Computed values

## fifth transition state in the aqueous cleavage of the Si-O bond of SiF3-OSiH3 (a cluster model of SiO2) by NH2O⁻, 3 further explicit waters, etchant at 1 mol/L, associative path; at this point: Si-O breaks and H transfer
B3LYP-D4/C-PCM results
Si–O distance to the leaving group: 2.437 Å
abs(ν_imag): 142 1/cm

## third intermediate in the aqueous cleavage of the Si-O bond of Si(OSiH3)2F-OSiH3 (a cluster model of SiO2) by water (helped by NH3), 3 further explicit waters, etchant at 1 mol/L, associative path; at this point: adduct
B3LYP-D4/C-PCM results
Si–O distance to the leaving group: 1.953 Å

## first transition state in the aqueous cleavage of the Si-O bond of Si(OH)F2-OSiH3 (a cluster model of SiO2) by water (helped by ethylenediamine), 3 further explicit waters, etchant at 1 mol/L, associative path; at this point: Si-O forms and H transfer
B3LYP-D4/C-PCM results
Si–O distance to the leaving group: 1.659 Å
abs(ν_imag): 387 1/cm
Si···O distance for the bond being formed: 1.987 Å
angle between the incoming and leaving groups at the reaction center: 86 degrees

## the third intermediate in the aqueous cleavage of the Si-O bond of SiF3-OB(OH)3⁻ (a cluster model of borosilicate glass) by water (helped by H3PO4), 3 further explicit waters, etchant at 1 mol/L, associative path; at this point: adduct
B3LYP-D4/C-PCM results
Si–O distance to the leaving group: 1.863 Å

## the fifth transition state in the aqueous cleavage of the Si-O bond of SiF3-OAs(OH)2 (a cluster model of arsenic-doped oxide) by HF, 3 further explicit waters, etchant at 1 mol/L, associative path; at this point: Si-O breaks
B3LYP-D4/C-PCM results
Si–O distance to the leaving group: 2.711 Å
abs(ν_imag): 53 1/cm

## first transition state in the aqueous cleavage of the Si-O bond of Si(OSiH3)2(CH3)-OSiH3 (a cluster model of a low-k organosilicate) by H2F3⁻, 3 further explicit waters, etchant at 1 mol/L, associative path; at this point: Si-F forms
B3LYP-D4/C-PCM results
Si–O distance to the leaving group: 1.653 Å
abs(ν_imag): 110 1/cm
Si···F distance for the bond being formed: 2.204 Å
angle between the incoming and leaving groups at the reaction center: 79 degrees

## the second intermediate in the aqueous cleavage of the Si-O bond of SiF-O at a corner of the cage Si4O6, whose other corners bear H (a cluster model of SiO2) by acid hydrolysis with H3O⁺, 3 further explicit waters, etchant at 1 mol/L, associative path; at this point: adduct
B3LYP-D4/C-PCM results
Si–O distance to the leaving group: 1.728 Å

## transition state in the vapor-phase reaction of Si(CH₃)₃(OCH₃) and SiH₃NHSiH₃ (product Si(CH₃)₃(N(SiH₃)₂), byproduct CH₃OH), singlet path; second reactant: a molecular model of an imide bridge; surface modeled: silicon nitride
ωB97X-D3(BJ) results
d(Si–O) of the breaking bond: 2.02 Å
order of the breaking silicon-oxygen bond from Mayer analysis: 0.56
d(H–N) of the breaking bond: 1.18 Å
order of the breaking hydrogen-nitrogen bond from Mayer analysis: 0.54
incipient Si–N bond distance: 1.95 Å
Mayer bond order (MBO) of the Si–N bond being formed: 0.68

## intermediate in the aqueous cleavage of the Si-O bond of Si(OH)3-OH by HF2⁻, no further explicit waters, etchant at 1 mol/L, associative path; at this point: adduct
B3LYP-D4/C-PCM results
Si–O distance to the leaving group: 1.682 Å
silicon–fluorine distance in the new bond: 1.753 Å
angle of the new bond relative to the bond to the leaving group: 91 degrees

## third intermediate in the aqueous cleavage of the Si-O bond of SiF3-OSiH3 (a cluster model of SiO2) by H2PO4⁻, 3 further explicit waters, etchant at 1 mol/L, associative path; at this point: adduct
B3LYP-D4/C-PCM results
Si–O distance to the leaving group: 1.800 Å

## gaseous Si(OH)
PBE0-D3(BJ) results
Si-O bond distance, center to ligand: 1.650 Å
intrinsic atomic orbital charge on the central Si: 0.40 e
q_Bader(Si), central atom: 0.83 e

## third intermediate in the aqueous cleavage of the Si-O bond of SiF3-OGe(OH)3 (a cluster model of SiGe's oxide) by OH⁻, 3 further explicit waters, etchant at 1 mol/L, associative path; at this point: adduct
B3LYP-D4/C-PCM results
Si–O distance to the leaving group: 1.970 Å